{"formula": "alpha-cristobalite SiO2 (101) surface carrying 4.9 × 10¹⁴ single silanols/cm²", "case": "band of the O-H stretch of weakly hydrogen-bonded OH bonded to Si (the lower in wavenumber of 2 such; one mode per cell) at the reacting site after the step Hf-O-H* + AlMe3 → Hf-O-AlMe2* + CH4 (earlier: HfCl4 binds at O-H and loses Cl as HCl, then H2O replaces the grafted group's Cl with OH, releasing HCl (three times)), 1.6 nm² per periodic cell", "xc": "DFT (PBEsol)", "remark": "the product may have lower forms", "mean length of the stretching bonds [Å]": 0.983}
{"formula": "β-Si3N4(0001) with 6.0 NH2 and 6.0 NH per nm²", "case": "band of the less bonded N-H stretch of hydrogen-bonded NH2 bonded to Hf and Si (one mode per cell) at the reacting site before the step N-HfCl3* + NH3 → N-HfCl2(NH2)* + HCl (earlier: HfCl4 binds at N-H and loses Cl as HCl), 1.5 nm² cell", "xc": "r2SCAN+rVV10", "mean length of the stretching bonds [Å]": 1.017, "Cartesian force constant between the bond's two atoms (along the bond) [eV/Å²]": 39.4, "hydrogen-bond length from H to Cl [Å]": 2.51}
{"formula": "otherwise H-covered Si(110)", "case": "band of the Si-H stretch of SiH bonded to three Si (2 modes per cell) at the reacting site after the step PH3(g) → PH2* + H* (at two bonded surface atoms (bare Ge and bare Ge)), 1.3 nm² cell", "xc": "rev-vdW-DF2", "remark": "the product may have lower forms", "mean length of the stretching bonds [Å]": 1.504}
{"formula": "Ru(0001) with 0.25 ML of O in hcp hollows, (2×2)", "case": "band of the antisymmetric C-H stretch of CH3 bonded to C (mixed with the antisymmetric C-H stretch of CH2 bonded to C and Zn; the lower in wavenumber of 2 such; 3 modes per cell) at the reacting site after the step ZnEt2 → ZnEt* + Et*, 1.0 nm² per periodic cell", "xc": "rev-vdW-DF2", "remark": "the product may have lower forms", "mean length of the stretching bonds [Å]": 1.104}